Computed values

DFT-HSE06 gives migration of the Mn interstitial in diamond cubic Si [No. 227] (path: the lowest for long-range travel, charge +1) (remark: the same calculation in r2SCAN missed its lab check) a minimum eigenvalue of ΔPij = Pij(saddle) − ⟨Pij(ground state)⟩, averaged over orientations, P being the elastic dipole tensor (positive for expansion) of 0.8 eV, a middle principal value of the elastic dipole difference between the transition state and the orientational average of the ground state, positive for expansion of 2.9 eV and a highest principal value of the activation elastic dipole tensor (saddle point minus orientation-averaged ground state, positive for expansion) of 6.9 eV.

PBE0-D3(BJ)//ωB97X-D3(BJ) predicts that gaseous GeEtCl (name: chloro(ethyl)germanium) (remark: not checked against measurements) has an ionization energy without geometry relaxation of 8.69 eV, an adiabatic ionization potential of 8.33 eV, a vertical EA of 0.89 eV, an electron affinity (adiabatic) of 1.10 eV and a vertical electron detachment energy of the anion of 1.24 eV.

ωB97X-D3(BJ) gives gaseous NbF2Cl3 (name: trichlorodifluoroniobium) a net atomic charge of niobium in the Hirshfeld scheme of 0.87 e, a Hirshfeld charge on each F atom of -0.24 e and a Hirshfeld charge on each Cl atom of -0.13 e.

r2SCAN+rVV10 predicts that a 6-atom Ru cluster on monolayer WSe2 (lowest form found, unreacted with the surface) (remark: this method missed its lab check; rests on an intact structure that is metastable against reacting with the surface; its magnetic state differs between methods) has an E_4 + E_2 − EN (adsorbed clusters, N the total number of atoms) of 4.15 eV.